DFT results

A (310)-oriented surface of ScBO3 [Cmcm] was studied in DFT-r2SCAN, where its γ_surf equals 0.89 J/m2. GaAs3O6 [P-62c] was studied in DFT-HSE06, where its calculated Eg equals 4.55 eV. Within DFT-r2SCAN, a (001)-oriented surface of lutetium iron phosphide LuFe2P2 [I4/mmm] (no spin) is found to have a γ_surf of 1.55 J/m2. CdZn2Te3 [Cc] was studied in r2SCAN+rVV10, where its modulus of rigidity equals 20 GPa and its tensile modulus equals 54 GPa. the tantalum vanadium oxide TaVO4 [P-42_1m] was studied in r2SCAN+rVV10, where its atomic volume equals 10.9 Å³/atom. Interstitial H in CuHgBe2GaTe5 [C2221] was studied in r2SCAN+rVV10, against HSE06's band edges, where its donor ionization energy equals 1.24 eV, its acceptor CTL w.r.t. VBM equals 0.40 eV, its ionization energy of the deepest defect level, measured from the nearer band edge equals 0.40 eV and its formation energy of H_i⁺ at the VBM equals 1.42 eV. Within DFT-r2SCAN, the gold titanium nitride Au2Ti4N3 [R-3m] (no spin) is found to have a mass density of 9.56 g/cc, a crystal binding energy relative to isolated atoms of 5.85 eV atom⁻¹ and a density of states at the Fermi energy of 0.537 per eV per atom. Within DFT-r2SCAN, the (112) surface of CaPtGa2 [Cmcm] is found to have a work function Φ of 3.70 eV.